r²SCAN gives KNaS2O7 (P-1) a square root of the per-axis mean-square displacement (MSD) of K at 0 K of 0.067 Å, a square root of the per-axis mean-square displacement (MSD) of Na at 0 K of 0.073 Å, a square root of the per-axis mean-square displacement (MSD) of S at 0 K of 0.049 Å and a square root of the per-axis mean-square displacement (MSD) of O at 0 K of 0.070 Å.

r²SCAN predicts that the indium aluminum molybdenum oxide InAlMoO6 (P42nm) has a square root of the per-axis mean-square displacement (MSD) of In at 0 K of 0.033 Å, a square root of the per-axis mean-square displacement (MSD) of Al at 0 K of 0.045 Å, a square root of the per-axis mean-square displacement (MSD) of Mo at 0 K of 0.030 Å and a square root of the per-axis mean-square displacement (MSD) of O at 0 K of 0.053 Å.

r2SCAN+U gives BiFeIn2O6 (R3) a square root of the per-axis mean-square displacement (MSD) of Bi at 0 K of 0.031 Å, a square root of the per-axis mean-square displacement (MSD) of Fe at 0 K of 0.040 Å, a square root of the per-axis mean-square displacement (MSD) of In at 0 K of 0.033 Å and a square root of the per-axis mean-square displacement (MSD) of O at 0 K of 0.058 Å.

r²SCAN predicts that SrMnRhO6 (P312) has a square root of the per-axis mean-square displacement (MSD) of Sr at 0 K of 0.042 Å, a square root of the per-axis mean-square displacement (MSD) of Mn at 0 K of 0.038 Å, a square root of the per-axis mean-square displacement (MSD) of Rh at 0 K of 0.032 Å and a square root of the per-axis mean-square displacement (MSD) of O at 0 K of 0.057 Å.

r²SCAN predicts that dimagnesium iron hexahydride (Mg2FeH6) (Fm-3m) has a square root of the per-axis mean-square displacement (MSD) of Mg at 0 K of 0.058 Å, a square root of the per-axis mean-square displacement (MSD) of Fe at 0 K of 0.038 Å and a square root of the per-axis mean-square displacement (MSD) of H at 0 K of 0.142 Å.

r2SCAN+U gives CaMn(SeO4)2 (I-4m2) a square root of the per-axis mean-square displacement (MSD) of Ca at 0 K of 0.047 Å, a square root of the per-axis mean-square displacement (MSD) of Mn at 0 K of 0.052 Å, a square root of the per-axis mean-square displacement (MSD) of Se at 0 K of 0.037 Å and a square root of the per-axis mean-square displacement (MSD) of O at 0 K of 0.065 Å.

r²SCAN predicts that the bismuth ruthenium oxide Bi4Ru2O11 (P-1) has a square root of the per-axis mean-square displacement (MSD) of Bi at 0 K of 0.032 Å, a square root of the per-axis mean-square displacement (MSD) of Ru at 0 K of 0.030 Å and a square root of the per-axis mean-square displacement (MSD) of O at 0 K of 0.060 Å.

r²SCAN gives K2(HF)4(HF2)F (P21/c) a square root of the per-axis mean-square displacement (MSD) of K at 0 K of 0.066 Å, a square root of the per-axis mean-square displacement (MSD) of H at 0 K of 0.132 Å and a square root of the per-axis mean-square displacement (MSD) of F at 0 K of 0.084 Å.